First-principles data

Q: What does a mean-field microkinetic model on r2SCAN+rVV10//rev-vdW-DF2 (worse than guessing on published processes) give for thermal ALD of Rh on Rh(111) from [RhCl(PF3)2]2, then chd (doses: 10 Pa for 2 s then 100 Pa for 10 s, with 5 s purges, chd: 1,3-cyclohexadiene) (remark: this model missed its lab check; the slab's lower magnetic state isn't used; no growth of Rh; that may be false, as this functional puts deposition too far uphill)?
A: The net growth per cycle (GPC) of Rh at 100 °C is 0.0086 atoms/nm².